When C diffusion in bulk Ru is calculated with RPBE+D4 (remark: the same calculation in r2SCAN missed its lab check), the overall diffusion activation energy (migration plus any defect formation) is 1.50 eV.